Simulation summary

With DFT (r2SCAN), we obtain for a Sr atom occupying a W lattice site (Sr(W)) in wolframite-type MgWO₄ (on 1 of 8 sublattice sites) a net μ_spin per cell of 4 μ_B and a largest atomic spin magnetic moment of 0.824 μ_B.
With DFT (LDA), we obtain for an ultrathin sheet of indium bismuth selenide InBi₂Se₄ [R3̄m] (layer number N = 1) (remark: doubtful: it includes the strain energy of another functional's geometry) a ΔEf of -0.30 eV atom⁻¹.
Calculations on intermetallic PtRhNiAl₃ [I4/mmm] with DFT (r2SCAN) yield a θD from the mean sound velocity of 429.5 K.
Calculations on Co substituting for Cu in YNi3Cu2 [P6/mmm] (1 in 12) with DFT (r2SCAN) yield a density of states within about 0.4 eV of the Fermi energy of 0.759 states/eV per atom, a spin polarization around the Fermi energy of -24.35 % and a largest atomic spin magnetic moment of 1.653 μ_B.
With hybrid DFT (HSE06), we obtain for a Bi atom occupying a La lattice site (Bi(La)) in LaSbO₄ [C2/c] (on 1 of 8 sublattice sites) an energy of substitution of 6.48 eV.
With DFT-PBEsol, we obtain for Sn substituting for Mo in scheelite-type SrMoO4 [I41/a] (1 in 4) a net μ_spin per cell of 2 μ_B and a largest atomic spin magnetic moment of 0.303 μ_B.
Calculations on a neutral N monovacancy (V(N)) in molybdenum aluminum nitride Mo₂AlN [P6₃/mmc] (32-atom cell, μi = μi(pure element)) with DFT-PBEsol yield a formation enthalpy of 0.57 eV.
With MS1, we obtain for the (100) facet of Y₅SiSe₄ [I4/m] (t_film = 9.0 Å) an electron work function of 2.54 eV.
With hybrid DFT (HSE06), we obtain for the (010) facet of scandium cobalt selenide Sc₇Co₂Se₂ [Imm2] (t_film = 20.7 Å) a density of states within about 0.2 eV of the Fermi energy of 0.477 states/eV per atom.
With HISS, we obtain for a film, in (010) orientation, of intermetallic MnFe₃Co (roughly 8 angstroms thick, using the ordered phase's crystallographic axes, outermost manganese atoms replaced by nickel) a density of states within about 0.2 eV of the Fermi energy of 0.245 states/eV per atom, a spin polarization around the Fermi energy of -8.27 % and a largest atomic spin magnetic moment of 3.761 μ_B.
With r2SCAN+D3(BJ)-ATM, we obtain for an ultrathin sheet of GaBNP [C2/m] (number of layers: 3) an energy of cleavage of 0.40 J m-2.
With DFT-PBEsol, we obtain for a neutral Sc-on-Rh antisite (Sc(Rh)) (site 2 of 2) in intermetallic LaSc₅Rh₄ [P4/mmm] (40-site supercell) a density of states within about 0.4 eV of the Fermi energy of 0.778 states/eV per atom.
Calculations on a Ga atom occupying a Bi lattice site (Ga(Bi)) (site 1 of 2) in rhombohedral BaBiO₃ [R3̄] (on 1 of 6 sublattice sites) with PET-OMat-S+D3(BJ) (machine-learned potential) yield an energy of substitution of -0.81 eV.
With PBEsol+SOC, we obtain for the (101̄0) facet of intermetallic Li₃SmBi₂ [P3̄m1] (t_film = 8.1 Å) a density of states within about 0.2 eV of the Fermi energy of 1.892 states/eV per atom, a largest atomic spin magnetic moment of 5.415 μ_B and a maximum absolute m_orb over all atomic sites of 2.022 μ_B.
Calculations on intermetallic Ta₃Co₈Sn [R3m] with DFT (r2SCAN) yield a density of states within about 0.4 eV of the Fermi energy of 0.988 states/eV per atom, a spin polarization around the Fermi energy of -16.01 % and a largest atomic spin magnetic moment of 1.489 μ_B.
Calculations on a neutral Si monovacancy (V(Si)) in Ti₂SiAs₃ [P4̄m2] (24-atom cell, μi = μi(pure element)) with DFT (r2SCAN) yield a formation enthalpy of -0.33 eV.
With r2SCAN0, we obtain for AuSiAs [P1] a calculated largest spacing between adjacent energy levels near the Fermi level of 1.624 eV and a calculated highest occupied to lowest unoccupied eigenvalue gap of 1.624 eV.
With hybrid DFT (HSE06), we obtain for Ag₂HgSiSe₃Te [Cm] a closest atom–atom distance of 2.288 Å.
With hybrid DFT (HSE06), we obtain for rock-salt ThN [Fm-3m] (remark: doubtful: it includes the strain energy of another functional's geometry) a ΔEf of -1.63 eV atom⁻¹. Experimentally, ThN (Fm-3m) has a formation enthalpy of -90.6 kcal/mol (298 K, derived using literature Th3N4 formation enthalpy and assumed heat capacity change, N2 equilibrium pressure).
Calculations on a neutral N interstitial in ZrIrPt2 [P4/mmm] (32-atom cell, from the pure elements) with r2SCAN+rVV10 yield a formation enthalpy of 1.97 eV.
Calculations on YSe2 [P-1] with DFT-PBEsol yield a calculated band gap of 1.38 eV.
With DFT (r2SCAN), we obtain for the (001) facet of iron palladium antimonide FePdSb₄ [P2₁/c] (t_film = 6.4 Å) a density of states within about 0.2 eV of the Fermi energy of 0.470 states/eV per atom, a spin polarization around the Fermi energy of -6.31 % and a largest atomic spin magnetic moment of 2.271 μ_B.
With r2SCAN+SOC, we obtain for a C atom occupying a N lattice site (C(N)) in inverse perovskite Sc₃InN (on 1 of 8 sublattice sites) a density of states within about 0.4 eV of the Fermi energy of 0.432 states/eV per atom.
With DFT-PBEsol, we obtain for a Sb atom occupying a P lattice site (Sb(P)) (4-fold site) in strontium manganese platinum phosphide Sr₂MnPt₇P₃ [F222] (on 1 of 6 sublattice sites) a density of states within about 0.4 eV of the Fermi energy of 0.418 states/eV per atom, a spin polarization around the Fermi energy of 12.56 %, a net μ_spin per cell of 9.181 μ_B and a largest atomic spin magnetic moment of 4.070 μ_B.